## CH3OH* → CH3O* + H* on Ru(0001) at a DMPD precoverage of 1.3 nm⁻², 1.59 nm² cell, dmpd: 2,4-dimethylpentadienyl
optB88-vdW//rev-vdW-DF2 results
remark: the same calculation in rev-vdW-DF2 missed its lab check on clean surfaces' barriers; the clean surface's cell may differ in width
E_TS(covered) − E_TS(clean), both relative to the gas phase: -0.15 eV

## the reaction CH3CH(CH3)OH* → CH3CH(CH2)OH* + H* on Mo(110) precovered with 2.3 (EtCp) per nm², 1.75 nm² cell
r2SCAN+rVV10//rev-vdW-DF2 results
remark: the same calculation in rev-vdW-DF2 missed its lab check on clean surfaces' barriers; the clean surface's cell may differ in width
E_TS(covered) − E_TS(clean), both relative to the gas phase: 0.71 eV